formula; space group; system; theory; remark; result
low-cristobalite SiO₂(101) (single-silanol coverage: 4.9 nm⁻²); -; "band of the symmetric Si-C stretch of CH3 bonded to Si (mixed with the symmetric Si-O stretch of O bonded to two Si; motion of the slab's own bonds; one mode per cell) at the reacting site after the step O-H* + SiMe3Cl → O-SiMe2Cl* + CH4, 1.6 nm² cell"; rev-vdW-DF2; "such values missed their lab check in r2SCAN+rVV10; the product may have lower forms; less sure, as it couples to atoms that were held"; harmonic frequency 621 1/cm
clean Mo(110); -; band of the C-C stretch of CH3 bonded to C (2 modes per cell) at the reacting site after the step ZnEt2 → ZnEt* + Et*, 1.1 nm² cell; r2SCAN+rVV10; "such values missed their lab check in r2SCAN+rVV10; the product may have lower forms"; intensity-weighted average harmonic wavenumber 994 1/cm
4H-SiC; P63mc; B on Si's site next to B on Si's site, 4H polytype, charge 0, C1 symmetry, local vibrational mode: the 3rd highest of 4, mostly of atoms other than the defect's B and B, in a phonon gap; RPBE at r2SCAN's lattice; its lab check passed, but had no case like this; harmonic vibrational frequency 695 1/cm
amorphous InGaZnO4 with 6.9 OH per nm²; -; gain peak (mostly the umbrella of CH3 bonded to Al) in the infrared difference spectrum (after less before, reacting groups only, field normal to the surface, 20 cm-1 line width) of the step O-H* + AlMe3 → O-AlMe2* + CH4, 1.2 nm² cell; r2SCAN+rVV10; "such values missed their lab check in r2SCAN+rVV10; one small patch, and a learned potential made the glass; the product may have lower forms"; harmonic frequency 1202 1/cm
clean GaN(101̄0) slab; -; "band of the umbrella of CH3 bonded to N (mixed with the antisymmetric deformation of CH3 bonded to N; antisymmetric deformation of CH3 bonded to Si; the higher in wavenumber of 2 such; one mode per cell) at the reacting site after the step SiMe3(NMe2) → SiMe3* + NMe2*, 1.0 nm² cell"; r2SCAN+rVV10; the product may have lower forms; harmonic frequency 1445 1/cm
cuprite cuprous oxide; -; sodium–hydrogen complex (Na(Cu)–Hᵢ), charge +1, C1 symmetry, local vibrational mode: the 2nd highest of 6, a bend or wag of H across its bond to O; PBEsol at r2SCAN's lattice; the structure may be metastable in r2SCAN; harmonic vibrational frequency 801 1/cm
2H-MoS2; P63/mmc; C on S's site next to F on S's site, 2H polytype, at the measured lattice, charge -1, Cs symmetry, local vibrational mode: the 2nd highest of 4; PBEsol; -; harmonic vibrational frequency 639 1/cm
(0001) surface of AlN with three quarters of the outermost aluminum atoms bonded to NH₂ and the remainder to NH₃; -; "band of the wag of NH2 bonded to Al (mixed with the rock of NH2 bonded to Al; Al-N stretch of NH2 bonded to Al; the highest in wavenumber of 4 such; one mode per cell), 1.0 nm² cell"; rev-vdW-DF2; the slab has an unscreened polarization field; harmonic frequency 746 1/cm
zinc-blende AlAs; F-43m; vacancy of As next to interstitial H, charge -1, Cs symmetry, local vibrational mode: the 2nd highest of 5, a bend or wag of H across its bonds to Al and Al; PBEsol at r2SCAN's lattice; -; harmonic mode frequency ω (64-site supercell, Brillouin zone sampled at one point) 434 1/cm
aminated monoclinic HfO₂(001) covered with bridging NH₂ (3.8 per nm²) and bridging OH (3.8 per nm²); -; band of the antisymmetric N-H stretch of weakly hydrogen-bonded NH2 bonded to two Hf (one mode per cell) at the reacting site after the step N-H* + MoO2Cl2 → N-MoO2Cl* + HCl, 1.1 nm² cell; rev-vdW-DF2; "such values missed their lab check in r2SCAN+rVV10; the product may have lower forms"; harmonic frequency 3416 1/cm
clean Rh(111); -; band of the antisymmetric C-H stretch of CH3 bonded to N (2 modes per cell) at the reacting site after the step SiMe3(NMe2) → SiMe3* + NMe2*, 1.0 nm² cell; rev-vdW-DF2; "such values missed their lab check in r2SCAN+rVV10; the product may have lower forms"; intensity-weighted average harmonic wavenumber 2957 1/cm
clean Ir(111); -; band of the symmetric C-H stretch of CH3 bonded to Ga (2 modes per cell) at the reacting site after the step GaMe3 → GaMe2* + Me*, 1.0 nm² cell; r2SCAN+rVV10; "such values missed their lab check in r2SCAN+rVV10; the product may have lower forms"; "intensity-weighted average harmonic wavenumber 3006 1/cm; anharmonic vibrational frequency in the Morse approximation 2876 1/cm; ν̃_harm with H replaced by ²H 2152 1/cm"
hydroxylated α-Al₂O₃(0001) with a bridging OH density of 15.3 nm⁻²; -; "band of the antisymmetric C-H stretch of CH2 bonded to C and Si (mixed with the antisymmetric C-H stretch of CH3 bonded to C; one mode per cell) at the reacting site after the step O-H* + Si(nPr)Cl3 → O-Si(nPr)Cl2* + HCl, 1.4 nm² cell"; r2SCAN+rVV10; "such values missed their lab check in r2SCAN+rVV10; the product may have lower forms"; "harmonic frequency 3074 1/cm; anharmonic vibrational frequency in the Morse approximation 2945 1/cm; ν̃_harm with H replaced by ²H 2273 1/cm"
β-Si3N4(0001) with 6.0 OH and 6.0 NH per nm²; -; "band of the antisymmetric C-H stretch of CH3 bonded to N (the higher in wavenumber of 2 such; 3 modes per cell) at the reacting site after the step O-H* + Hf(NMe2)4 → O-Hf(NMe2)3* + HNMe2, 1.5 nm² cell"; PBEsol; "such values missed their lab check in r2SCAN+rVV10; the product may have lower forms"; intensity-weighted average harmonic wavenumber 3016 1/cm
2H-tungsten disulfide; -; nitrogen–vacancy complex (N(S)–V(S)), 2H polytype, at the measured lattice, charge +1, C3v symmetry, local vibrational mode: the highest of 2, 2-fold degenerate; RPBE; -; harmonic vibrational frequency 721 1/cm
bare silicon (001) surface with a 2×1 reconstruction; -; "band of the As-H stretch of AsH2 bonded to Si (the lower in wavenumber of 2 such; one mode per cell) at the reacting site after the step AsH3(g) → AsH2* + H* (at the two atoms of one dimer (bare Si and bare Sn)), 2.4 nm² cell"; PBEsol; the product may have lower forms; harmonic frequency 1950 1/cm
monoclinic ZrO2; P21/c; Ta on Zr's site next to interstitial H, charge -1, C1 symmetry, local vibrational mode: the highest of 3, mainly a stretch of Ta-H; HSE06 at r2SCAN's lattice; -; harmonic vibrational frequency 1725 1/cm
clean Cu(111); -; "band of the N-C stretch of C bonded to two C and N (mixed with the C-C stretch of CH bonded to two C; one mode per cell) at the reacting site after the step aniline → NHPh* + H* (aniline dissociates at a bond to H), 0.9 nm² cell"; rev-vdW-DF2; "such values missed their lab check in r2SCAN+rVV10; the product may have lower forms"; harmonic frequency 1207 1/cm
bixbyite indium oxide; -; aluminum–nitrogen complex (Al(In)–N(O)), charge 0, C1 symmetry, local vibrational mode: the highest of 3; HSE06 at r2SCAN's lattice; "its lab check passed, but had no case like this; may lie within the host's longitudinal optical band"; harmonic vibrational frequency 639 1/cm
clean W(110); -; "band of the bend of CH bonded to two C and two W (mixed with the bend of CH bonded to two C and W; the 5th highest in wavenumber of 5 such; one mode per cell) at the reacting site after the step RuCp2 → Ru(C5H5)* + C5H5*, 1.1 nm² cell"; r2SCAN+rVV10; "such values missed their lab check in r2SCAN+rVV10; the product may have lower forms"; harmonic frequency 742 1/cm
Ru(0001), with a quarter layer of O in hcp hollows (2×2); -; "band of the rock of CH3 bonded to Ru (the higher in wavenumber of 2 such; one mode per cell) at the reacting site after the step InMe3 → InMe2* + Me*, 1.0 nm² cell"; rev-vdW-DF2; "such values missed their lab check in r2SCAN+rVV10; the product may have lower forms"; harmonic frequency 666 1/cm
clean Si0.25Ge0.75(001)-2×1; -; gain peak (mostly the antisymmetric P-H stretch of PH2 bonded to Si) in the infrared difference spectrum (after less before, reacting groups only, field normal to the surface, 20 cm-1 line width) of the step PH3(g) → PH2* + H* (at the two atoms of one dimer (bare Si and bare Si)), 2.5 nm² cell; r2SCAN+rVV10; the product may have lower forms; harmonic frequency 2358 1/cm
clean Al(111); -; "band of the rock of CH3 bonded to N (mixed with the motion of the slab's own bonds; Al-N stretch of N bonded to Al and two C; the 4th highest in wavenumber of 4 such; one mode per cell) at the reacting site after the step SiMe3(NMe2) → SiMe3* + NMe2*, 1.1 nm² cell"; rev-vdW-DF2; "such values missed their lab check in r2SCAN+rVV10; the product may have lower forms"; harmonic frequency 361 1/cm